Calculated properties

* bare anatase-phase TiO2 (101) substrate, surface Ti atom (bonded to 5 O, and to Cl of the adsorbate; 0.8 Å below the adsorbate-free surface's top heavy atom; one of 2 alike) beside intact adsorbed SiH2Cl2, adsorbed at an areal density of 0.86/nm²: PBEsol ΔSCF on r2SCAN+rVV10 geometries (remark: its lab check passed, but had no case like this; its calibration, in a metal, may not carry over; at best metastable, as a reacted form is lower; less sure for a transition metal in a compound) Ti 2p3/2 core ionization energy (relative to the vacuum level of the surface with no adsorbate, calibrated using one experimental peak) 462.88 eV
* bare Mo(110), Ti atom (in Br4Ti; bonded to 4 Br, and to 4 Mo of the surface) of reacted TiBr4 (split into Br2Ti (on Mo) and 2 × Br (on Mo)), coverage 0.89 per nm²: RPBE ΔSCF on r2SCAN+rVV10 geometries (remark: its lab check passed, but had no case like this; its calibration, in a metal, may not carry over; other products may be lower; less sure for a transition metal in a compound) Ti 2p3/2 binding energy (referenced to the Fermi level, calibrated to one measured line) 454.18 eV
* adsorbate-free Ir(111), Ti atom (bonded to 4 O) of intact adsorbed Ti(OiPr)4, adsorbed at an areal density of 0.63/nm²: r2SCAN ΔSCF on r2SCAN+rVV10 geometries (remark: its lab check passed, but had no case like this; its calibration, in a metal, may not carry over; less sure for a transition metal in a compound) Ti 2p3/2 binding energy (referenced to the Fermi level, calibrated to one measured line) 456.15 eV
* adsorbate-free Cu(111), Ti atom (bonded to 4 N, and to Cu of the surface) of intact adsorbed Ti(NMe2)4, adsorbed at an areal density of 0.67/nm²: r2SCAN ΔSCF on r2SCAN+rVV10 geometries (remark: its lab check passed, but had no case like this; its calibration, in a metal, may not carry over; less sure for a transition metal in a compound) Ti 2p3/2 binding energy (referenced to the Fermi level, calibrated to one measured line) 455.52 eV
* adsorbate-free Al(111), Ti atom (in Cl3Ti; bonded to 3 Cl, and to 4 Al of the surface) of the adsorbed product of the step TiCl4 → TiCl3* + Cl*, adsorbed at an areal density of 0.91/nm²: RPBE ΔSCF on r2SCAN+rVV10 geometries (remark: its lab check passed, but had no case like this; its calibration, in a metal, may not carry over; the product may have lower forms; less sure for a transition metal in a compound) Ti 2p3/2 binding energy (referenced to the Fermi level, calibrated to one measured line) 454.22 eV
* pristine TiN(100), surface Ti atom (bonded to H and 5 N; level with the adsorbate-free surface's top heavy atom) beside the adsorbed product of the step H2O → OH* + H* (H2O dissociates at a bond to H), adsorbed at an areal density of 0.86/nm²: PBEsol ΔSCF on r2SCAN+rVV10 geometries (remark: its lab check passed, but had no case like this; its calibration, in a metal, may not carry over; the product may have lower forms) Ti 2p3/2 binding energy (referenced to the Fermi level, calibrated to one measured line) 454.86 eV